Computed values

When TiCo5Al4 [P4/mmm] is calculated with PET-OMat-S (machine-learned potential), the V/N is 11.9 Å3/atom.
When LiLa2NbO6 [P21/c] (+1% uniaxial strain along [001]) is calculated with optB88-vdW (remark: doubtful), the harmonic mean of the directional hole effective masses is 2.546 m_0.
We ran hybrid DFT (HSE06) on rhombohedral MgCd6S7 [R3m, No. 160] and found that its length of lattice vector a is 4.147 Å, its lattice constant c is 70.83 Å, its density ρ is 4.360 g/cc and its average nearest-neighbor distance ⟨d_NN⟩ is 2.526 Å.
When orthorhombic Nb3Zr2W3 [Immm, No. 71] is calculated with PET-MAD-S 1.6 (machine-learned potential), the V/N is 18.3 Å3/atom.
We ran hybrid DFT (HSE06) on tetragonal BaCuPS4 [I-4, No. 82] (+1.5% biaxial strain in the (001) plane) and found that its calculated band gap is 3.43 eV.
When tetragonal TaV7 [I4/mmm, No. 139] is calculated with DFT (PBEsol), the average DOS within approximately ±0.2 eV of the Fermi level is 1.689 states/eV per atom.
We ran BEEF-vdW on rhombohedral Sn4SO7 [R3, No. 146] (remark: doubtful: it includes the strain energy of another functional's geometry) and found that its enthalpy of formation is -1.26 eV per atom.
We ran DFT (r2SCAN) on rhombohedral Mg3ZnV2O8 [R-3m, No. 166] and found that its calculated band gap is 0.00 eV.
When NiAs-type TiTe is calculated with DFT (LDA) (remark: without LO-TO splitting), the highest phonon wavenumber at q = 0 (without LO–TO splitting) is 256 cm^-1.
We ran hybrid DFT (HSE06) on trigonal Ga8N3Sb5 [P3m1, No. 156] and found that its calculated band gap is 0.00 eV.
We ran hybrid DFT (HSE06) on 4H-ZnS and found that its calculated band gap is 3.32 eV. When it is measured, the band gap is 3.85 eV (4H).
We ran DFT (r2SCAN) on hexagonal HfCr2AlC2 [P63/mmc, No. 194] and found that its K_0 is 154 GPa.
We ran DFT (PBEsol) on Mn2Ga2Si [P-3m1] (spins ferromagnetic) and found that its length of lattice vector a is 4.009 Å, its lattice constant c is 4.997 Å, its density ρ is 6.625 g/cc and its average nearest-neighbor distance ⟨d_NN⟩ is 2.414 Å.
When tetragonal Nb2MoRu [P4/mmm, No. 123] is calculated with DFT (PBEsol), the V/N is 15.9 Å3/atom.
When NiAs-type PtSn [P63/mmc] is calculated with DFT (PBEsol), the C13 is 95.98 GPa, the C33 is 306.7 GPa, the C44 is 64.50 GPa, the Voigt-Reuss-Hill Poisson ratio ν_VRH is 0.354, the longitudinal wave speed c_L in a polycrystal is 4.024 km/s and the isotropic aggregate V_S is 1.912 km/s.
When monoclinic MgPbSn2Te4 [P2/m, No. 10] is calculated with DFT (PBEsol), the calculated band gap is 0.00 eV.
When rhombohedral CuAlF6 [R-3, No. 148] is calculated with WC, the net magnetic moment μ is 0.25 μ_B/atom.
We ran DFT (r2SCAN) on hexagonal Nb3GaC2 [P63/mmc, No. 194] and found that its V/N is 13.3 Å3/atom.
We ran DFT (r2SCAN) on orthorhombic TaCoGa2 [Cmcm, No. 63] and found that its average DOS within approximately ±0.2 eV of the Fermi level is 0.441 states/eV per atom, its arithmetic mean of the Voigt and Reuss shear moduli is 72.10 GPa, its polycrystalline Young's modulus (Hill) is 191.8 GPa, its Voigt-Reuss-Hill Poisson ratio ν_VRH is 0.330, its longitudinal wave speed c_L in a polycrystal is 5.029 km/s and its isotropic aggregate V_S is 2.533 km/s.
We ran HSE03 on cubic Pd3In [Pm-3m, No. 221] (+1.6% uniaxial strain along [111]) and found that its average DOS within approximately ±0.2 eV of the Fermi level is 0.514 states/eV per atom and its average v_F is 5.379 10⁵ m/s.
When monoclinic TiPd2Ag4 [C2/m, No. 12] (at 20 GPa) is calculated with PET-OMat-S (machine-learned potential), the V/N is 14.7 Å3/atom.
When matlockite-type CaFCl (-1.2% biaxial strain in the (001) plane) is calculated with evGW@r2SCAN, the calculated minimum direct energy gap is 10.23 eV.
We ran HSE12s on Ta2Re4Mo [C2/m] and found that its V/N is 15.5 Å3/atom.
When tetragonal CuFePb [P4/nmm, No. 129] is calculated with hybrid DFT (HSE06), the average DOS within approximately ±0.2 eV of the Fermi level is 0.410 states/eV per atom, the spin polarization near the Fermi level is -39.36 % and the maximum spin magnetic moment on a single atom is 3.141 Bohr magnetons.
When orthorhombic Ag6Au2In [Immm, No. 71] (on the lattice of Cu2Ag6In) is calculated with DFT (r2SCAN), the average nearest-neighbor distance ⟨d_NN⟩ is 2.845 Å and the average of the 12 shortest interatomic distances from the Au site is 2.857 Å.
We ran HSE06+D3(BJ) on monoclinic VSn2Se6 [C2/m, No. 12] (+3% uniaxial strain along [010]) and found that its maximum spin magnetic moment on a single atom is 1.462 Bohr magnetons.
When triclinic MgGaAlSe2TeS [P1, No. 1] (P1 order with 50% unlike pairs) is calculated with mBEEF (remark: doubtful: it includes the strain energy of another functional's geometry), the E − E(P1 order, 100% unlike pairs) is 10.23 meV per atom.
We ran DFT (PBEsol) on monoclinic La2YCu3O6 [C2/m, No. 12] (+3% biaxial strain in the (001) plane) and found that its calculated minimum direct energy gap is 2.442 eV.
We ran DFT (r2SCAN) on hexagonal Mg4PtPdGe2 [P-6m2, No. 187] and found that its average DOS within approximately ±0.2 eV of the Fermi level is 0.220 states/eV per atom.
We ran HSE06+D3(BJ) on ScTaS4 [P2/m] and found that its calculated minimum direct energy gap is 0.564 eV, its arithmetic mean of the Voigt and Reuss shear moduli is 36.34 GPa, its polycrystalline Young's modulus (Hill) is 86.83 GPa and its Voigt-Reuss-Hill Poisson ratio ν_VRH is 0.195.
We ran MACE-MPA-0 (machine-learned potential) on rhombohedral FeHfF6 [R-3, No. 148] and found that its V/N is 17.4 Å3/atom.
When trigonal In4NPBi2 [P3m1, No. 156] is calculated with PET-MAD-S 1.6 (machine-learned potential), the enthalpy of formation is 0.10 eV per atom.